{"compound": "NbCoBC", "space_group": "P4/nmm", "method": "GGA-PBE", "density [g/cc]": 7.38, "decomposition energy (negative if stable) [meV/atom]": 190, "cohesive energy per atom [eV atom⁻¹]": 6.82, "DOS(E_F) [per eV per atom]": 0.58}
{"compound": "B2O3", "space_group": "C2", "method": "r²SCAN+rVV10", "shear modulus [GPa]": 47, "Young's modulus [GPa]": 109, "experiment": "B2O3 (amorphous): shear modulus 6.4 GPa (solid-like (unrelaxed) modulus of the glass), Young's modulus 17.4 GPa (293 K)"}
{"compound": "Sc4Sn3S12", "space_group": "P2/m", "method": "r2SCAN meta-GGA", "volume [Å3/atom]": 22.8}
{"compound": "IrAu4Zn5", "space_group": "P4/m", "method": "r2SCAN meta-GGA", "magnetic moment [μB per atom]": 0.00}